compound, system, theory, result
"Si(100)-(2×1), with one H on each dimer atom", "etch step (*O)(*Si)(*SiH)SiH + H(g) → (*O)(*SiH)SiH2 + *Si• (H• breaking the Si-Si back bond; O inserted in one of its back bonds), 1.18 nm² cell", r2SCAN+rVV10, "change in the cell's outward dipole (after the step, with any gaseous product gone, from the surface before the step) 0.04 e Å"
α-cristobalite SiO2(101) slab terminated by 4.9 single Si–OH groups per nm² of surface, "etch step (*O)3SiCl + HCl(g) → (*O)2SiCl2 + *OH (HCl breaking the Si-O back bond), simulation cell of 1.63 nm²", r2SCAN+rVV10, "change in the cell's outward dipole (with the products adsorbed, from the surface before the step) -0.03 e Å"